DFT results

formula, space group, theory, remark, enthalpy of formation [eV atom⁻¹]
Sc3IrRhGa, I4/mmm, PET-MAD-S 1.6 (machine-learned potential), -, -1.0
Ag2Co2TiSe6, P-31m, r2SCAN meta-GGA, doubtful: it includes the strain energy of another functional's geometry, -0.4